Calculated properties

r2SCAN run on ScNbO4 (space group Pnc2) finished: rms displacement at 298 K (O, a) = 0.075 Å, rms displacement at 298 K (O, b) = 0.078 Å, rms displacement at 298 K (O, c) = 0.078 Å
r2SCAN run on monoclinic Pr3Si2S8I (space group C2/c, No. 15) finished: rms displacement at 298 K (S, a) = 0.100 Å, rms displacement at 298 K (S, b) = 0.101 Å, rms displacement at 298 K (S, c) = 0.101 Å, rms displacement at 298 K (I, a) = 0.109 Å, rms displacement at 298 K (I, b) = 0.103 Å, rms displacement at 298 K (I, c) = 0.192 Å
r2SCAN run on CsAlF4·2H2O (space group C2/c) finished: rms displacement at 298 K (F, a) = 0.128 Å, rms displacement at 298 K (F, b) = 0.150 Å, rms displacement at 298 K (F, c) = 0.144 Å
r2SCAN run on orthorhombic Ba2ScGaO5 (space group Imma, No. 74) finished: rms displacement at 298 K (Ba, a) = 0.085 Å, rms displacement at 298 K (Ba, b) = 0.076 Å, rms displacement at 298 K (Ba, c) = 0.080 Å, rms displacement at 298 K (Sc, a) = 0.064 Å, rms displacement at 298 K (Sc, b) = 0.083 Å, rms displacement at 298 K (Sc, c) = 0.065 Å
r2SCAN run on orthorhombic SrNb2O4 (space group Pbcm, No. 57) finished: rms displacement at 298 K (Sr, a) = 0.077 Å, rms displacement at 298 K (Sr, b) = 0.062 Å, rms displacement at 298 K (Sr, c) = 0.083 Å, rms displacement at 298 K (Nb, a) = 0.045 Å, rms displacement at 298 K (Nb, b) = 0.055 Å, rms displacement at 298 K (Nb, c) = 0.047 Å
r2SCAN run on Y3CuSiSe7 (space group P63) finished: rms displacement at 298 K (Se, c) = 0.097 Å, rms displacement at 298 K (Se, perpendicular to c) = 0.090 Å
r2SCAN run on D022 TaNi3 (space group I4/mmm, No. 139) finished: rms displacement at 298 K (Ta, c) = 0.056 Å, rms displacement at 298 K (Ta, perpendicular to c) = 0.054 Å, rms displacement at 298 K (Ni, c) = 0.064 Å, rms displacement at 298 K (Ni, perpendicular to c) = 0.063 Å
r2SCAN run on monoclinic K2Se2O7 (space group C2/c, No. 15) finished: rms displacement at 298 K (K, a) = 0.155 Å, rms displacement at 298 K (K, b) = 0.159 Å, rms displacement at 298 K (K, c) = 0.143 Å, rms displacement at 298 K (Se, a) = 0.116 Å, rms displacement at 298 K (Se, b) = 0.127 Å, rms displacement at 298 K (Se, c) = 0.123 Å
r2SCAN run on orthorhombic SmCoGe2 (space group Cmcm, No. 63) finished: rms displacement at 298 K (Ge, a) = 0.093 Å, rms displacement at 298 K (Ge, b) = 0.075 Å, rms displacement at 298 K (Ge, c) = 0.079 Å
r2SCAN run on orthorhombic CaPdIn (space group Pnma, No. 62) finished: rms displacement at 298 K (In, a) = 0.104 Å, rms displacement at 298 K (In, b) = 0.101 Å, rms displacement at 298 K (In, c) = 0.095 Å
r2SCAN run on orthorhombic Sm(SeO3)Cl (space group Pnma, No. 62) finished: rms displacement at 298 K (Sm, a) = 0.110 Å, rms displacement at 298 K (Sm, b) = 0.085 Å, rms displacement at 298 K (Sm, c) = 0.090 Å, rms displacement at 298 K (Se, a) = 0.106 Å, rms displacement at 298 K (Se, b) = 0.103 Å, rms displacement at 298 K (Se, c) = 0.107 Å
r2SCAN run on T2-MgAl2C2 (space group P-3m1, No. 164) finished: rms displacement at 298 K (Mg, c) = 0.080 Å, rms displacement at 298 K (Mg, perpendicular to c) = 0.091 Å, rms displacement at 298 K (Al, c) = 0.066 Å, rms displacement at 298 K (Al, perpendicular to c) = 0.060 Å, rms displacement at 298 K (C, c) = 0.073 Å, rms displacement at 298 K (C, perpendicular to c) = 0.063 Å
r2SCAN run on orthorhombic BiZnInS4 (space group Imma, No. 74) finished: rms displacement at 298 K (Bi, a) = 0.102 Å, rms displacement at 298 K (Bi, b) = 0.124 Å, rms displacement at 298 K (Bi, c) = 0.112 Å, rms displacement at 298 K (Zn, a) = 0.122 Å, rms displacement at 298 K (Zn, b) = 0.107 Å, rms displacement at 298 K (Zn, c) = 0.112 Å
r2SCAN+rVV10 run on rhombohedral RbLaSeS (space group R3m, No. 160) finished: rms displacement at 298 K (S, c) = 0.107 Å, rms displacement at 298 K (S, perpendicular to c) = 0.103 Å
r2SCAN run on Be2SnGeP4 (space group I-4) finished: rms displacement at 298 K (P, c) = 0.077 Å, rms displacement at 298 K (P, perpendicular to c) = 0.077 Å
r2SCAN run on tetragonal Zr2Pt2GaBi (space group I-42d, No. 122) finished: rms displacement at 298 K (Zr, c) = 0.065 Å, rms displacement at 298 K (Zr, perpendicular to c) = 0.067 Å, rms displacement at 298 K (Pt, c) = 0.068 Å, rms displacement at 298 K (Pt, perpendicular to c) = 0.068 Å, rms displacement at 298 K (Ga, c) = 0.075 Å, rms displacement at 298 K (Ga, perpendicular to c) = 0.079 Å